formula, symmetry, case, theory, remark, result
NbW, No. 129, "(2,2) superlattice", DFT (PBE), -, density 13.52 g/cm³; mean distance to the nearest neighbour 2.786 Å; lattice constant a 3.228 Å; lattice constant c 6.526 Å; mean distance from W to its 8 nearest neighbours 2.786 Å; mean distance from Nb to its 8 nearest neighbours 2.825 Å
WSTe, -, sheet, HSE06@PBE, doubtful, ionization potential 4.57 eV
BiSbTe3, -, "ultrathin sheet, two stacked monolayers, same orientation, tellurium above deeper-lying tellurium", PBE+D3(BJ), -, binding energy of the two layers 0.474 J/m²
Pb3CdSe4, R-3m, -, DFT (PBE), -, hole mass (harmonic mean over directions) 0.222 m_e
Co2NiPdGeSi3, Pm, 1 + 1 superlattice, DFT (PBEsol), -, formation energy -0.55 eV/atom
In2MnNi, P4/mmm, -, PET-OMat-S (machine-learned potential), -, bulk modulus 75 GPa
MoWSSe3, No. 156, "(2,2) superlattice", DFT-LDA, -, hole mass (harmonic mean over directions) 0.891 m_e
GdC, No. 225, -, DFT (PBEsol), -, volume 16.4 Å³/atom